Computed values

Be₂SnSiSb₃As [P1] | r2SCAN meta-GGA | hole effective mass m_h* harmonically averaged over directions 0.160 mₑ | G_H 41.29 GPa | aggregate Young's modulus Y (VRH) 100.9 GPa | mixing enthalpy with respect to I4̄ Be₂SnSiAs₄ and I4̄ Be₂SnSiSb₄ 17.21 meV per atom | Poisson's ratio ν_H in the Hill approximation 0.222 | polycrystalline longitudinal elastic wave velocity v_l 4.787 km/s
Cs₂Ga₂P₂O [C2/m] | DFT (PBEsol) | hole effective mass m_h* harmonically averaged over directions 1.653 mₑ | G_H 22.97 GPa | aggregate Young's modulus Y (VRH) 56.22 GPa | maximum phonon frequency at Γ (simulation cell) 623.4 cm-1 | Poisson's ratio ν_H in the Hill approximation 0.224 | polycrystalline longitudinal elastic wave velocity v_l 3.697 km/s
Hg₂Al₃GaSe₄Te₄ [C2] | r2SCAN meta-GGA | hole effective mass m_h* harmonically averaged over directions 0.318 mₑ | mixing enthalpy with respect to C2 HgGa₂Se₂Te₂ and C2 HgAl₂Se₂Te₂ 0.512 meV per atom
ScSbO4 [P21/c] | r2SCAN+D3(BJ) | hole effective mass m_h* harmonically averaged over directions 1.831 mₑ
WSTe [Pm] | mTASK | hole effective mass m_h* harmonically averaged over directions 1.298 mₑ
ScNbCo2Sb2 [Pmn21] | r2SCAN meta-GGA | hole effective mass m_h* harmonically averaged over directions 1.107 mₑ
Sc₅AlN₆ [Cmmm] | r2SCAN meta-GGA | hole effective mass m_h* harmonically averaged over directions 0.345 mₑ
CaLaAgTe₃ [P2₁/m] | r2SCAN meta-GGA | hole effective mass m_h* harmonically averaged over directions 0.450 mₑ